At the transition-state theory on RPBE with PBEsol's prefactor level, a single Sn atom adsorbed at a close-packed step of Nb(110) (remark: the same calculation in r2SCAN+rVV10 missed its lab check on barriers; the slab's magnetism may be an artefact) shows a hopping rate per path for step descent at 25 °C of 0.015 s⁻¹, a hopping rate per path for step descent at 100 °C of 10 s⁻¹, a hopping rate per path for step descent at 250 °C of 18000 s⁻¹ and a hopping rate per path for step descent at 400 °C of 1.1e+06 s⁻¹. According to transition-state theory on PBEsol with r2SCAN+rVV10's prefactor, a single Bi adatom at a B step (with a triangular microfacet) of Ir(111) (remark: the same calculation in r2SCAN+rVV10 missed its lab check on barriers) has a hopping rate per path for step descent at 25 °C of 69 s⁻¹, a hopping rate per path for step descent at 100 °C of 8300 s⁻¹, a hopping rate per path for step descent at 250 °C of 1.9e+06 s⁻¹ and a hopping rate per path for step descent at 400 °C of 4e+07 s⁻¹. At the transition-state theory on RPBE with r2SCAN+rVV10's prefactor level, a single Sb adatom at a type-A step edge (square microfacet) of Al(111) (remark: the same calculation in r2SCAN+rVV10 missed its lab check on barriers) shows a hopping rate per path for step descent at 25 °C of 82000 s⁻¹, a hopping rate per path for step descent at 100 °C of 2.5e+06 s⁻¹, a hopping rate per path for step descent at 250 °C of 1.2e+08 s⁻¹ and a hopping rate per path for step descent at 400 °C of 1.1e+09 s⁻¹. According to transition-state theory on RPBE with PBEsol's prefactor, a single Ni adatom at a type-A step edge (square microfacet) of Ti(0001) (remark: the same calculation in r2SCAN+rVV10 missed its lab check on barriers) has a hopping rate per path for step descent at 25 °C of 4.9e-07 s⁻¹, a hopping rate per path for step descent at 100 °C of 0.0029 s⁻¹, a hopping rate per path for step descent at 250 °C of 58 s⁻¹ and a hopping rate per path for step descent at 400 °C of 14000 s⁻¹. At the transition-state theory on r2SCAN+rVV10 with PBEsol's prefactor level, a single Co atom adsorbed at a close-packed step of Rh(100) (remark: this method missed its lab check on barriers; the program warned about an electronic state; the slab's magnetism may be an artefact) shows a hopping rate per path for step descent at 25 °C of 3.1e-08 s⁻¹, a hopping rate per path for step descent at 100 °C of 0.00033 s⁻¹, a hopping rate per path for step descent at 250 °C of 13 s⁻¹ and a hopping rate per path for step descent at 400 °C of 4700 s⁻¹. According to transition-state theory on r2SCAN+rVV10 with PBEsol's prefactor, one Au adatom at the triangular-microfaceted B step of the Pd(111) surface (remark: this method missed its lab check on barriers; the slab's magnetism may be an artefact) has a hopping rate per path for step descent at 25 °C of 3600 s⁻¹, a hopping rate per path for step descent at 100 °C of 200000 s⁻¹, a hopping rate per path for step descent at 250 °C of 1.8e+07 s⁻¹ and a hopping rate per path for step descent at 400 °C of 2.3e+08 s⁻¹. According to transition-state theory on PBEsol with r2SCAN+rVV10's prefactor, a single Sn atom adsorbed at a close-packed step of Ag(100) (remark: the same calculation in r2SCAN+rVV10 missed its lab check on barriers) has a hopping rate per path for step descent at 25 °C of 4.1e-05 s⁻¹, a hopping rate per path for step descent at 100 °C of 0.094 s⁻¹, a hopping rate per path for step descent at 250 °C of 640 s⁻¹ and a hopping rate per path for step descent at 400 °C of 85000 s⁻¹. At the transition-state theory on r2SCAN+rVV10 level, a lone Os adatom at an A-type step edge on the Os(0001) surface (remark: this method missed its lab check on barriers) shows a hopping rate per path for step descent at 25 °C of 4.4e-06 s⁻¹, a hopping rate per path for step descent at 100 °C of 0.019 s⁻¹, a hopping rate per path for step descent at 250 °C of 250 s⁻¹ and a hopping rate per path for step descent at 400 °C of 48000 s⁻¹. At the transition-state theory on RPBE with PBEsol's prefactor level, one Ta adatom at the triangular-microfaceted B step of the Ru(0001) surface (remark: the same calculation in r2SCAN+rVV10 missed its lab check on barriers; the prefactor is assumed, and may be tenfold off) shows a hopping rate per path for step descent at 25 °C of 1.5e+06 s⁻¹, a hopping rate per path for step descent at 100 °C of 2.6e+07 s⁻¹, a hopping rate per path for step descent at 250 °C of 6.6e+08 s⁻¹ and a hopping rate per path for step descent at 400 °C of 4e+09 s⁻¹.